Calculated properties

aminated monoclinic HfO₂(001) with surface densities of 3.8 bridging NH₂/nm² and 3.8 bridging OH/nm², gain peak (mostly the symmetric N-H stretch of weakly hydrogen-bonded NH2 bonded to two Hf) in the infrared difference spectrum (after less before, reacting groups only, field normal to the surface, 20 cm-1 line width) of the step N-H* + MoO2Cl2 → N-MoO2Cl* + HCl, 1.1 nm² cell by r2SCAN+rVV10 (remark: such values missed their lab check in r2SCAN+rVV10; the product may have lower forms) → ν̃_harm 3449 cm⁻¹
amorphous Ga-Zn-O with Ga:Zn = 1:1, O atom (bonded to 3 Ga; 2.95 Å from the defect) at an O vacancy (charge +2; the missing O was bonded to 1 Ga and 2 Zn; nearest metals Zn at 2.5 Å, Zn at 2.5 Å, Ga at 2.8 Å, Ga at 3.1 Å and Ga at 3.4 Å) by LAK on r2SCAN geometries (remark: such values missed their lab check; a learned potential made the glass; includes a lasting rearrangement of the glass) → nuclear quadrupole coupling constant C_Q of ¹⁷O 5.61 MHz
H elimination from adsorbed Ir(hfac)(CO)₂, Ir(hfac)(CO)₂* → Ir(CF₃C(O)CC(CF₃)O)(CO)₂* + H*, on Ir(111) at an O precoverage of 5.0 nm⁻², 1.61 nm² cell, hfac: hexafluoroacetylacetonate by rev-vdW-DF2 (remark: this method missed its lab check on clean surfaces' barriers; the barrier may be far too high, as the path may not begin at the reactant's lowest pose) → forward activation barrier from the adsorbed reactant 1.28 eV, transition-state energy referenced to the vapor-phase reactant -1.11 eV, difference in gas-referenced transition-state energy between the covered and clean surfaces (covered − clean) 0.67 eV
fluorinated m-ZrO₂(1̄11), F areal density 18.0 × 10¹⁴ cm⁻², ligand transfer F* + AlCl2(CH3) → Cl* + AlFCl(CH3), which hands Cl to a top Zr atom (originally bonded to 5 F and 3 O), 1.33 nm² cell by r2SCAN+rVV10 (remark: the starting site has a lower form; the surface is metastable, as it has a lower form) → Bader charge of the reacting F atom in the activated complex -0.83 e, Bader charge of the reacting Al atom in the activated complex 2.47 e, Bader charge of the reacting Cl atom in the activated complex -0.68 e
dissociation of adsorbed SiHCl₃ into adsorbed SiHCl₂ and Cl on Co/Si-terminated CoSi(100) with 20.5 preadsorbed Co atoms per nm², 1.17 nm² cell by r2SCAN+rVV10//rev-vdW-DF2 (remark: the same calculation in rev-vdW-DF2 missed its lab check on clean surfaces' barriers; the energy of spin polarization is rev-vdW-DF2's; an adsorbed state may be short-lived; the slab's lower magnetic state isn't used; further bonds break past the saddle) → reverse activation barrier from the separately adsorbed products 2.99 eV
RhSi (Pnma), substitutional tungsten impurity at the rhodium site, rich limits set by the pure elements or spontaneous vacancies, ignoring other compounds by DFT-r2SCAN (remark: not checked against measurements) → solution energy of W under Rh-rich conditions, relative to bulk W 2.55 eV, solution energy of W under Si-rich conditions, relative to bulk W 0.85 eV
TaB₂ (P6/mmm), fluorine interstitial, most stable site, F next to 1 B, F taken from F2 gas by PBEsol on rescaled r2SCAN geometries (remark: not checked against measurements; the real crystal is probably full of vacancies, unlike this ideal one) → heat of solution without zero-point correction 3.52 eV, ZPE-corrected solution energy (ZPE from r2SCAN) 3.57 eV
Ta (Im3̄m), W_Ta at a ⟨100⟩-type edge dislocation, Burgers vector ⟨100⟩, line along ⟨011⟩, glide plane (011), one defect per 9.3 Å of line by DFT-PBEsol (remark: the same calculation in r2SCAN missed its lab check) → defect–dislocation binding energy, positive for attraction 0.13 eV
a-In–Ga–Zn–O with cation ratio In:Ga:Zn = 3:2:1, metal with a share of the trapped electrons at an O vacancy (charge 0) by LAK ΔSCF on r2SCAN geometries (remark: not checked against measurements; a learned potential made the glass; some sites may ionize in a larger cell; some sites aren't minima in HSE06; some sites include a lasting rearrangement of the glass) → In 3d BE shift vs. the defect-free film's In mean (average of 28 In sites) -0.39 eV, lowest In 3d chemical shift from the mean indium binding energy in the defect-free film (28 sites where the atom is indium) -1.03 eV, In 3d core-level binding energy shift relative to the In average in the defect-free film (maximum over 28 sites where the atom is In) 0.28 eV, 1-sigma scatter of the In 3d core-electron binding energy shift (ΔCEBE) across 28 sites where the atom concerned is indium 0.29 eV, In 3d ⟨ΔE_b⟩ over the 5 sites with bonds to 3 O (zero at the mean In binding energy of the film without defects) -0.34 eV, In 3d ⟨ΔE_b⟩ over the 14 sites with bonds to 4 O (zero at the mean In binding energy of the film without defects) -0.41 eV
adsorbate-free hexagonal La₂O₃(0001), etch step HCl(g) → Cl (on 2 La) + H (on 1 O), with the surface's La-O formed (HCl splitting its H-Cl bond, starting over La and O), 1.20 nm² cell by r2SCAN+rVV10 → zero-point energy difference, product minus isolated reactants 0.12 eV
the reaction MoH2Cp2* → MoHCp2* + H* on Mo(110) precovered with 10.3 CO per nm², 1.75 nm² cell by r2SCAN+rVV10//rev-vdW-DF2 (remark: the same calculation in rev-vdW-DF2 missed its lab check on clean surfaces' barriers; any barrier to entering the layer is left out) → transition-state energy referenced to the vapor-phase reactant -1.90 eV
BBr₃ + AlI₃ → BBr₂I + AlBrI₂ (gas-phase ligand exchange) by ωB97X-D3(BJ) → entropy of the singlet transition state for step 2 of 2 relative to the separated reactants at 298 K and 1 bar -172.0 J/(mol K), ΔZPVE (TS minus isolated reactants, singlet PES, step 2 of 2) -0.1 kJ mol⁻¹
H/Si₀.₅Ge₀.₅(100)-(2×1) with two H per dimer, one on each atom, Al atom (in C2H6Al; bonded to 2 C, and to Si of the surface) of the adsorbed product of the step Si-H* + AlMe3 → Si-AlMe2* + CH4, coverage 0.82 per nm² by PBEsol ΔSCF on r2SCAN+rVV10 geometries (remark: not checked against measurements; one random arrangement of the alloy; the product may have lower forms) → Al 2p3/2 XPS binding energy relative to that of Al with 3 C neighbours in trimethylaluminium vapour -1.39 eV
reaction 5 MoOCl4(g) + 13/3 Si3H8(g) → Mo5Si3(s) + 5 SiCl4(g) + 5 SiO(g) + 52/3 H2(g) by r2SCAN+rVV10//rev-vdW-DF2 (remark: this method missed its lab check, putting depositions too far uphill) → electronic reaction energy ΔE_r -9.05 eV, ΔG_rxn (200 °C, each gas at 1 bar) -19.03 eV, ΔG_rxn (300 °C, each gas at 1 bar) -20.90 eV, ΔG_rxn (400 °C, each gas at 1 bar) -22.79 eV
interstitially incorporated Ru in amorphous CaMgSi₂O₆, charge +3, Fermi level at mid-gap, mean over cells' lowest sites by DFT-r2SCAN (remark: not checked against measurements; a learned potential made the glass) → heat of solution relative to bulk Ru 4.08 eV, insertion energy relative to an isolated Ru atom -2.20 eV
w-AlN, substitutional magnesium impurity at the aluminum site complexed with a substitutional magnesium impurity at the aluminum site, charge +1, spin 3/2, about C1 symmetry, nucleus: N with 3 Al at 1.90 to 1.93 Å and 1 Mg at 2.12 Å, 3.27 Å from the atom with the most spin by DFT-HSE06 → ¹⁴N A-tensor eigenvalue of smallest magnitude -4.43 MHz, ¹⁴N A-tensor eigenvalue of intermediate magnitude -4.76 MHz, ¹⁴N HFC tensor principal value of greatest magnitude 24.5 MHz, core spin-polarisation contribution to the ¹⁴N Fermi contact term -9.74 MHz
the gas-phase oxidative addition MoHCp(CO)2 + SiH2Cl2 → MoH2(SiHCl2)Cp(CO)2 by ωB97X-D3(BJ) → Mo Hirshfeld charge (first reactant) 0.36 e, d(Si–H) of the reacting bond in the second reactant 1.47 Å, Si–H Mayer bond order in the second reactant (reacting bond) 0.94, Hirshfeld partial charge on the Si atom of the second reactant 0.35 e
luzonite Ga3AlAs4 (P-43m), K on Ga's site, an ordered alloy by DFT-HSE06 (remark: a charge may not be stable) → zero-phonon line for electron capture in charge state -1 0.90 eV, d_FC (electron capture, initial charge state -1) 0.35 eV, avg. phonon energy (e⁻ capture at q = -1) 15 meV, lower-bound estimate of the Huang–Rhys parameter S for electron trapping in charge state -1 23.9, classical CC-diagram barrier to nonradiative electron trapping by a defect of charge -1 0.21 eV, emission peak energy for radiative electron capture in charge state -1 0.55 eV
amorphous Ga-Zn-O with Ga:Zn = 5:1, O atom (bonded to 3 Ga; 3.46 Å from the defect) at an O vacancy holding two H (charge +2; as one H on metal and a hydroxyl; the missing O was bonded to 2 Ga and 1 Zn; nearest metals Ga at 1.8 Å, Ga at 2.1 Å, Zn at 2.5 Å, Ga at 2.9 Å and Ga at 3.1 Å) by DFT-r2SCAN (remark: such values missed their lab check; a learned potential made the glass) → nuclear quadrupole coupling constant C_Q of ¹⁷O 5.28 MHz, η (EFG) 0.84
hydroxylated α-Al2O3(0001), with 15.3 bridging OH per nm², reaction O-H* + Sn(iPr)(NMe2)3 → O-Sn(iPr)(NMe2)2* + HNMe2 (first ligand exchange), 1.37 nm² cell by r2SCAN+rVV10 (remark: this method missed its lab check on barriers; includes a rearrangement after desorption; the saddle may be that of another motion) → largest energy rise from any state to any later state along the reaction coordinate, including product desorption 0.71 eV
clean c-TaN(100) with a distorted structure, Si atom (bonded to 3 H and Si, and to N of the surface) of intact adsorbed Si2H6, coverage 0.65 per nm² by PBEsol ΔSCF on r2SCAN+rVV10 geometries (remark: not checked against measurements; the thin slab distorts; the surface is metastable, as it has a lower form; the slab is probably too thin, so it may be 0.4 eV off; at best metastable, as a reacted form is lower) → Si 2p3/2 binding energy shift with respect to Si bound to 3 H and another Si in gaseous Si₂H₆ (adsorbate-free surface's work function added) -1.93 eV
dissociation of adsorbed AlI₃ into adsorbed AlI₂ and I on Al/Ir-terminated IrAl(110) with 3.9 preadsorbed Al atoms per nm², 1.02 nm² cell by rev-vdW-DF2 (remark: this method missed its lab check on clean surfaces' barriers) → transition-state energy referenced to the vapor-phase reactant -2.38 eV, difference in gas-referenced transition-state energy between the covered and clean surfaces (covered − clean) 0.85 eV
one H sitting in an O vacancy of amorphous Sn-Zn oxide having Sn:Zn = 1:2, charge -1, with H bonded to Sn at 1.73 Å, Sn at 2.34 Å, and 2.60 Å from the nearest O by DFT-r2SCAN (remark: a learned potential made the glass; this method's wavenumbers just missed their lab check) → highest harmonic vibrational frequency of H 1683 cm⁻¹, net charge on H by Bader partitioning -0.37 e
adsorbate-free Ru(0001), band of the rock of CH3 bonded to three Ru (mixed with the torsion of CH3 bonded to three Ru; the higher in wavenumber of 2 such; one mode per cell) at the reacting site after the step SiMe3* → SiMe2* + Me* (earlier: SiMe3(NMe2) dissociates at its bond to NMe2), 1.0 nm² cell by rev-vdW-DF2 (remark: not checked against measurements; the product may have lower forms) → infrared band strength per cell for out-of-plane polarisation 0.0 km/mol